compound	system	method	remark	size of the quadrupole coupling C_Q of ²H (mean over 14 sites) [MHz]	size of the quadrupole coupling C_Q of ²H (lowest of 14 sites) [MHz]	size of the quadrupole coupling C_Q of ²H (highest of 14 sites) [MHz]	scatter (1σ) of the size of the quadrupole coupling C_Q of ²H (over 14 sites) [MHz]
a-In–Ga–Zn–O with cation ratio In:Ga:Zn = 2:1:2	H on metal at an O vacancy holding two H (charge 0)	HSE06 on r2SCAN geometries	such values missed their lab check, which had only other elements; a learned potential made the glass; some sites include a lasting rearrangement of the glass	0.062	0.028	0.087	0.016